Formula & Space group & Method & Remark & Formation energy [eV atom⁻¹] & measured \\
\hline
TaTiW8 & P-1 & PET-OMAD-S (machine-learned potential) & - & -0.05 & - \\
As$_{2}$PbZn & I$\bar{4}$2d, tetragonal & HSE06 & - & -0.11 & - \\
AgAlPdPt & I4/mmm, tetragonal & N12 & - & -0.64 & - \\
CaSe$_{2}$Sn & R$\bar{3}$m, rhombohedral & r2SCAN & - & -1.32 & - \\
CClGeO$_{2}$ & C2/m, monoclinic & SevenNet-0 (machine-learned potential) & - & -1.11 & - \\
Ga$_{8}$N$_{5}$P$_{3}$ & P3m1, trigonal & HSE06 & - & -0.28 & - \\
CaP$_{2}$Si & I$\bar{4}$2d, tetragonal & r2SCAN & - & -0.80 & - \\
PbNbP2O8 & C2/m & SevenNet-0 (machine-learned potential) & - & -2.20 & - \\
Br$_{4}$CsOV & C2, monoclinic & mBEEF & - & -1.58 & - \\
Cu2PSe4 & I-42m & SevenNet-l3i5 (machine-learned potential) & - & -0.13 & - \\
CuGaHg$_{2}$Se$_{4}$ & I$\bar{4}$, tetragonal & HSE06 & - & -0.47 & - \\
IrSr$_{2}$Zn & Amm2, orthorhombic & PBEsol & - & -0.21 & - \\
PSc$_{2}$Se & P6$_{3}$/mmc, hexagonal & HSE06 & - & -1.85 & - \\
Br$_{3}$I$_{2}$InTl$_{4}$ & C2/m, monoclinic & r2SCAN & - & -0.92 & - \\
GeSbSc$_{2}$ & R$\bar{3}$m, rhombohedral & MACE-MPA-0 (machine-learned potential) & - & -0.74 & - \\
InN$_{2}$Ti$_{4}$Zn & P$\bar{6}$m2, hexagonal & HSE06 & - & -1.14 & - \\
MoP$_{4}$Ta$_{2}$Zr & Pmm2, orthorhombic & r2SCAN & - & -1.00 & - \\
OsRu$_{3}$Se$_{8}$ & R$\bar{3}$, rhombohedral & r2SCAN & - & -0.46 & - \\
TiTaZn2 & P4/mmm & HSE06 & - & -0.12 & - \\
Cl$_{2}$HfI$_{4}$Rb$_{2}$ & C2/m, monoclinic & MS1 & - & -1.59 & - \\
MnNi$_{2}$Sc$_{2}$Sn & P$\bar{3}$m1, trigonal & LDA & doubtful: it includes the strain energy of another functional's geometry & -0.29 & - \\
Co$_{2}$MgO$_{6}$Sr$_{3}$ & C2, monoclinic & HSE06 & not the ground state & -2.31 & - \\
CrB-type VB & Cmcm & revTPSS & doubtful: it includes the strain energy of another functional's geometry & -0.93 & formation enthalpy = -33.1 kcal/mol (298 K) \\
Al$_{2}$AsIn$_{3}$Sb$_{4}$ & R3m, rhombohedral & PBEsol & - & -0.11 & - \\
Al$_{2}$RuTi & F$\bar{4}$3m, cubic & HSE06 & - & -0.70 & - \\
CuVO3 & Cmcm & r2SCAN & - & -1.85 & - \\
Co$_{6}$GaSn$_{4}$Zn & P6/mmm, hexagonal & PBEsol & - & -0.07 & - \\
CaRu$_{2}$Si$_{2}$Y & P4mm, tetragonal & r²SCAN+SOC & - & -0.79 & - \\
GeMgS$_{4}$Tl$_{2}$ & I$\bar{4}$2m, tetragonal & PET-MAD-S 1.6 (machine-learned potential) & - & -0.81 & - \\
Re$_{3}$S$_{5}$Se & P3m1, trigonal & rVV10 & - & -0.30 & - \\
Bi$_{2}$LaY & R$\bar{3}$m, rhombohedral & HSE06 & - & -1.23 & - \\
AgBaBiSe$_{3}$ & P2$_{1}$/m, monoclinic & PBEsol & - & -0.89 & - \\